* oxygen-vacancy–hydrogen complex near the interface of m-HfO2(001) grown on a-SiO2, z = 0.6 Å into amorphous SiO2, with z = 0 at interface 1: TASK (remark: one site in one model; a metastable level in HSE06; its rebonding leaves an atom further out short of a bond; the same calculation in HSE06 missed its lab check) transition level above valence band of monoclinic HfO2 (0/-1) 4.29 eV